Computed values

Compound  Space group  Method  Result
CsTbCdTe3  Cmcm, orthorhombic  r2SCAN+rVV10  rms displacement at 298 K (Cd, a) 0.128 Å; rms displacement at 298 K (Cd, b) 0.154 Å; rms displacement at 298 K (Cd, c) 0.118 Å; rms displacement at 298 K (Te, a) 0.115 Å; rms displacement at 298 K (Te, b) 0.126 Å; rms displacement at 298 K (Te, c) 0.115 Å
ZrSi2  Pnma  DFT (r2SCAN)  rms displacement at 298 K (Zr, a) 0.064 Å; rms displacement at 298 K (Zr, b) 0.057 Å; rms displacement at 298 K (Zr, c) 0.056 Å; rms displacement at 298 K (Si, a) 0.076 Å; rms displacement at 298 K (Si, b) 0.068 Å; rms displacement at 298 K (Si, c) 0.071 Å
Hf2FeNiBi2  I-42d  DFT (r2SCAN)  rms displacement at 298 K (Hf, c) 0.067 Å; rms displacement at 298 K (Hf, perpendicular to c) 0.067 Å; rms displacement at 298 K (Fe, c) 0.065 Å; rms displacement at 298 K (Fe, perpendicular to c) 0.065 Å; rms displacement at 298 K (Ni, c) 0.071 Å; rms displacement at 298 K (Ni, perpendicular to c) 0.070 Å
InCrF6  R-3, rhombohedral  r2SCAN+U  rms displacement at 298 K (In, c) 0.077 Å; rms displacement at 298 K (In, perpendicular to c) 0.083 Å; rms displacement at 298 K (Cr, c) 0.073 Å; rms displacement at 298 K (Cr, perpendicular to c) 0.079 Å; rms displacement at 298 K (F, c) 0.115 Å; rms displacement at 298 K (F, perpendicular to c) 0.110 Å
Cu2Ga2Te3Se  C2, monoclinic  r2SCAN+rVV10  rms displacement at 298 K (Te, a) 0.100 Å; rms displacement at 298 K (Te, b) 0.099 Å; rms displacement at 298 K (Te, c) 0.099 Å; rms displacement at 298 K (Se, a) 0.097 Å; rms displacement at 298 K (Se, b) 0.099 Å; rms displacement at 298 K (Se, c) 0.100 Å
barium borophosphate  P3221, trigonal  DFT (r2SCAN)  rms displacement at 298 K (O, c) 0.091 Å; rms displacement at 298 K (O, perpendicular to c) 0.103 Å
Mg2FeAsO6  R3, rhombohedral  r2SCAN+U  rms displacement at 298 K (Mg, c) 0.072 Å; rms displacement at 298 K (Mg, perpendicular to c) 0.066 Å; rms displacement at 298 K (Fe, c) 0.064 Å; rms displacement at 298 K (Fe, perpendicular to c) 0.061 Å; rms displacement at 298 K (As, c) 0.052 Å; rms displacement at 298 K (As, perpendicular to c) 0.051 Å
NaZnHP2O7  P-1, triclinic  DFT (r2SCAN)  rms displacement at 298 K (H, a) 0.138 Å; rms displacement at 298 K (H, b) 0.153 Å; rms displacement at 298 K (H, c) 0.136 Å; rms displacement at 298 K (P, a) 0.073 Å; rms displacement at 298 K (P, b) 0.074 Å; rms displacement at 298 K (P, c) 0.080 Å
SnSe3  P21/m, monoclinic  r2SCAN+rVV10  rms displacement at 298 K (Sn, a) 0.122 Å; rms displacement at 298 K (Sn, b) 0.117 Å; rms displacement at 298 K (Sn, c) 0.141 Å; rms displacement at 298 K (Se, a) 0.139 Å; rms displacement at 298 K (Se, b) 0.144 Å; rms displacement at 298 K (Se, c) 0.145 Å
wurtzite CdO  P63mc  DFT (r2SCAN)  rms displacement at 298 K (Cd, c) 0.133 Å; rms displacement at 298 K (Cd, perpendicular to c) 0.115 Å; rms displacement at 298 K (O, c) 0.132 Å; rms displacement at 298 K (O, perpendicular to c) 0.113 Å
MgZnMnO4  Imma, orthorhombic  r2SCAN+U  rms displacement at 298 K (Mg, a) 0.068 Å; rms displacement at 298 K (Mg, b) 0.066 Å; rms displacement at 298 K (Mg, c) 0.070 Å; rms displacement at 298 K (Zn, a) 0.066 Å; rms displacement at 298 K (Zn, b) 0.082 Å; rms displacement at 298 K (Zn, c) 0.069 Å
scandium aluminate  P21/m, monoclinic  DFT (r2SCAN)  rms displacement at 298 K (O, a) 0.073 Å; rms displacement at 298 K (O, b) 0.068 Å; rms displacement at 298 K (O, c) 0.074 Å
Be2GeSiN4  I-4, tetragonal  DFT (r2SCAN)  rms displacement at 298 K (N, c) 0.055 Å; rms displacement at 298 K (N, perpendicular to c) 0.055 Å
Sr7Zr(BO3)6  R-3, rhombohedral  DFT (r2SCAN)  rms displacement at 298 K (Sr, c) 0.093 Å; rms displacement at 298 K (Sr, perpendicular to c) 0.098 Å; rms displacement at 298 K (Zr, c) 0.063 Å; rms displacement at 298 K (Zr, perpendicular to c) 0.073 Å; rms displacement at 298 K (B, c) 0.086 Å; rms displacement at 298 K (B, perpendicular to c) 0.086 Å
BiInTa2O8  P-1, triclinic  DFT (r2SCAN)  rms displacement at 298 K (Bi, a) 0.080 Å; rms displacement at 298 K (Bi, b) 0.082 Å; rms displacement at 298 K (Bi, c) 0.092 Å; rms displacement at 298 K (In, a) 0.063 Å; rms displacement at 298 K (In, b) 0.074 Å; rms displacement at 298 K (In, c) 0.069 Å
NaScCl4  Pbcn  r2SCAN+rVV10  rms displacement at 298 K (Cl, a) 0.162 Å; rms displacement at 298 K (Cl, b) 0.151 Å; rms displacement at 298 K (Cl, c) 0.152 Å